First-principles data

formula; space group; functional; remark; result; experimental value
calcium difluoride (CaF2); Fm-3m, No. 225; r2SCAN+rVV10; -; calculated band gap 7.94 eV; band gap 11.8 eV (indirect)
AlP(110) (F-43m) deposited on CuGaS2(110) (I-42d), lattice match 4; -; HSE06; this method missed its lab check; "valence band discontinuity ΔE_v (positive if higher in the film) -0.07 eV; conduction band discontinuity ΔE_c (positive if higher in the film) 0.00 eV"; -
KTaO3/LaAl0.25Sc0.75O3 on KTaO3(001); -; a dielectric-dependent hybrid + SOC; -; "valence band discontinuity ΔE_v (positive if higher in the first layer) -0.087 eV; calculated energy gap of the first layer 3.775 eV; calculated energy gap of the second layer 6.283 eV"; -
Cr3Hf on amorphous HfO2; -; r²SCAN; "a learned potential made the glass; this method failed a lab check: effective work function on HfO₂"; eWF 3.717 eV; -